1. reaction MoO2(acac)2* → MoO(acac)2* + O* on Mo(321) precovered with 5.4 CO per nm², 1.67 nm² cell, acac: acetylacetonate: rev-vdW-DF2 (remark: the surface itself rearranges; the layer rearranges into a higher form than its reference, and a lower one may exist) Mo-O distance in the transition state (breaking bond) 2.10 Å, magnitude of the transition state's imaginary frequency (rigid slab) 89 cm-1, net Bader charge on the adsorbate in the transition state -1.81 e, zero-point correction to the forward barrier 0.05 eV